First-principles data

We ran r²SCAN on the lutetium bismuth molybdenum nitride LuBi$_3$Mo$_4$N$_{12}$ (space group C2) and found that its mean atomic volume is 15.6 A^3/atom.

We ran LDA on Xe (space group P6$_3$/mmc) (external pressure of 8 GPa) and found that its mean atomic volume is 34.3 A^3/atom.